Computed values

When surface reaction Mo((CH3)3CN)Cl2* = MoCl2* + (CH3)3CN* at Mo(110) is calculated with harmonic transition-state theory on r²SCAN+rVV10//rev-vdW-DF2 (remark: the same calculation in rev-vdW-DF2 missed its lab check on barriers), the 300 °C reverse rate constant per site at unit coverages, log10(k/s⁻¹) is 0.2.